Computed values

Sr2SnPbO6 (I4/m)
functional: DFT-PBEsol
calculated smallest direct gap: 0.945 eV

NbFeSn2O6 (P4/mmm, No. 123)
functional: DFT-PBE
average DOS within approximately ±0.2 eV of the Fermi level: 0.344 states/eV per atom
spin polarization near the Fermi level: -61.67 %
largest on-site spin moment: 2.360 μ_B

AlGaZn3O6 (R3m, No. 160), ε_[0001] = +3%, uniaxial
functional: DFT-PBEsol
average transverse strain: -0.754 %

AgCo (R-3m), on the lattice of RhCo
functional: vdW-DF2
calculated bandgap: 0.0 eV